DFT results

Task: estimate the detailed balance with unit sticking on rev-vdW-DF2 result for Al(CH<sub>3</sub>)<sub>3</sub>/Mo(321) (remark: this method missed its lab check on binding energies; some starts fell apart, so it may be short-lived).
Answer: log10 k<sub>des</sub> (s⁻¹) at 200 °C -7.7, log10 k<sub>des</sub> (s⁻¹) at 300 °C -3.2 and log10 k<sub>des</sub> (s⁻¹) at 400 °C -0.1

Task: estimate the detailed balance with unit sticking on RPBE//rev-vdW-DF2 result for CH<sub>3</sub>CHCH<sub>2</sub> on Ni-terminated δ-Ni<sub>2</sub>Si(100), axes b < a < c (remark: the same calculation in rev-vdW-DF2 missed its lab check on binding energies).
Answer: log10 k<sub>des</sub> (s⁻¹) at 200 °C 11.1, log10 k<sub>des</sub> (s⁻¹) at 300 °C 12.1 and log10 k<sub>des</sub> (s⁻¹) at 400 °C 12.7

Task: estimate the detailed balance with unit sticking on r2SCAN+rVV10//rev-vdW-DF2 result for MoOI<sub>4</sub> on Si-terminated Mo<sub>5</sub>Si<sub>3</sub>(110) (remark: the same calculation in rev-vdW-DF2 missed its lab check on binding energies; some starts fell apart, so it may be short-lived).
Answer: log10 k<sub>des</sub> (s⁻¹) at 200 °C -32.3, log10 k<sub>des</sub> (s⁻¹) at 300 °C -23.4 and log10 k<sub>des</sub> (s⁻¹) at 400 °C -17.1

Task: estimate the detailed balance with unit sticking on optB88-vdW//rev-vdW-DF2 result for RhCp(CO)2 adsorbed on Si-terminated MnP-type RhSi(011) (axes b < a < c) (remark: the same calculation in rev-vdW-DF2 missed its lab check on binding energies; some starts fell apart, so it may be short-lived).
Answer: log10 k<sub>des</sub> (s⁻¹) at 200 °C -2.5, log10 k<sub>des</sub> (s⁻¹) at 300 °C 1.1 and log10 k<sub>des</sub> (s⁻¹) at 400 °C 3.6

Q: What does detailed balance with unit sticking on rev-vdW-DF2 give for tmeda adsorbed on Ni/Si-terminated NiSi(010) (axes b < a < c) (tmeda: tetramethylethylenediamine) (remark: this method missed its lab check on binding energies)?
A: The log10 k<sub>des</sub> (s⁻¹) at 200 °C is 4.1, the log10 k<sub>des</sub> (s⁻¹) at 300 °C is 6.7 and the log10 k<sub>des</sub> (s⁻¹) at 400 °C is 8.5.

Task: estimate the detailed balance with unit sticking on rev-vdW-DF2 result for Ir(CH2CHCH2)3 adsorbed on Si-terminated IrSi(011) (axes b < a < c) (remark: this method missed its lab check on binding energies).
Answer: log10 k<sub>des</sub> (s⁻¹) at 200 °C -4.8, log10 k<sub>des</sub> (s⁻¹) at 300 °C -0.7 and log10 k<sub>des</sub> (s⁻¹) at 400 °C 2.1

Task: estimate the detailed balance with unit sticking on RPBE//rev-vdW-DF2 result for NO/Ir(111) (remark: the same calculation in rev-vdW-DF2 missed its lab check on binding energies).
Answer: log10 k<sub>des</sub> (s⁻¹) at 200 °C 0.9, log10 k<sub>des</sub> (s⁻¹) at 300 °C 3.7 and log10 k<sub>des</sub> (s⁻¹) at 400 °C 5.6

Task: estimate the detailed balance with unit sticking on RPBE//rev-vdW-DF2 result for SiHI3 adsorbed on Si-terminated Mo3Si(110) (remark: the same calculation in rev-vdW-DF2 missed its lab check on binding energies).
Answer: log10 k<sub>des</sub> (s⁻¹) at 200 °C 10.4, log10 k<sub>des</sub> (s⁻¹) at 300 °C 11.5 and log10 k<sub>des</sub> (s⁻¹) at 400 °C 12.3

Q: What does detailed balance with unit sticking on r2SCAN+rVV10//rev-vdW-DF2 give for MoF<sub>3</sub> on Si-terminated hexagonal MoSi<sub>2</sub>(10-11) (remark: the same calculation in rev-vdW-DF2 missed its lab check on binding energies; the surface itself rearranges; a bond is so stretched that an adsorbate may be little more than its pieces; some starts fell apart, so it may be short-lived)?
A: The log10 k<sub>des</sub> (s⁻¹) at 200 °C is -21.9, the log10 k<sub>des</sub> (s⁻¹) at 300 °C is -15.0 and the log10 k<sub>des</sub> (s⁻¹) at 400 °C is -10.2.

Task: estimate the detailed balance with unit sticking on optB88-vdW//rev-vdW-DF2 result for AlCl on Al/Ni-terminated NiAl(110) (remark: the same calculation in rev-vdW-DF2 missed its lab check on binding energies).
Answer: log10 k<sub>des</sub> (s⁻¹) at 200 °C -7.5, log10 k<sub>des</sub> (s⁻¹) at 300 °C -3.5 and log10 k<sub>des</sub> (s⁻¹) at 400 °C -0.7

Task: estimate the detailed balance with unit sticking on optB88-vdW//rev-vdW-DF2 result for CO<sub>2</sub> adsorbed on CsCl-type RuSi(110) with Ru/Si termination (remark: the same calculation in rev-vdW-DF2 missed its lab check on binding energies).
Answer: log10 k<sub>des</sub> (s⁻¹) at 200 °C 11.9, log10 k<sub>des</sub> (s⁻¹) at 300 °C 12.1 and log10 k<sub>des</sub> (s⁻¹) at 400 °C 12.3

Task: estimate the detailed balance with unit sticking on r2SCAN+rVV10//rev-vdW-DF2 result for the TiF<sub>4</sub> adsorbate on (021)-oriented C49 TiSi<sub>2</sub> terminated by its Si plane (lattice constants a < c < b) (remark: the same calculation in rev-vdW-DF2 missed its lab check on binding energies).
Answer: log10 k<sub>des</sub> (s⁻¹) at 200 °C 11.7, log10 k<sub>des</sub> (s⁻¹) at 300 °C 12.2 and log10 k<sub>des</sub> (s⁻¹) at 400 °C 12.5

Q: What does detailed balance with unit sticking on r2SCAN+rVV10//rev-vdW-DF2 give for SiH<sub>3</sub>Cl/HfSi(210) (Si termination, lattice parameters b < c < a) (remark: the same calculation in rev-vdW-DF2 missed its lab check on binding energies)?
A: The log10 k<sub>des</sub> (s⁻¹) at 200 °C is -0.4, the log10 k<sub>des</sub> (s⁻¹) at 300 °C is 2.6 and the log10 k<sub>des</sub> (s⁻¹) at 400 °C is 4.7.

Task: estimate the detailed balance with unit sticking on optB88-vdW//rev-vdW-DF2 result for Ru(PhEt)(chd) adsorbed on Ru(0001) (PhEt: ethylbenzene, chd: 1,3-cyclohexadiene) (remark: the same calculation in rev-vdW-DF2 missed its lab check on binding energies).
Answer: log10 k<sub>des</sub> (s⁻¹) at 200 °C -1.7, log10 k<sub>des</sub> (s⁻¹) at 300 °C 1.7 and log10 k<sub>des</sub> (s⁻¹) at 400 °C 4.1

Task: estimate the detailed balance with unit sticking on rev-vdW-DF2 result for SiH<sub>2</sub>F<sub>2</sub> on Si-terminated NbSi<sub>2</sub>(10-12) (remark: this method missed its lab check on binding energies; some starts fell apart, so it may be short-lived).
Answer: log10 k<sub>des</sub> (s⁻¹) at 200 °C 8.2, log10 k<sub>des</sub> (s⁻¹) at 300 °C 9.7 and log10 k<sub>des</sub> (s⁻¹) at 400 °C 10.8

Task: estimate the detailed balance with unit sticking on r2SCAN+rVV10//rev-vdW-DF2 result for CH<sub>3</sub>/Cu(111) (remark: the same calculation in rev-vdW-DF2 missed its lab check on binding energies).
Answer: log10 k<sub>des</sub> (s⁻¹) at 200 °C -0.9, log10 k<sub>des</sub> (s⁻¹) at 300 °C 2.0 and log10 k<sub>des</sub> (s⁻¹) at 400 °C 4.1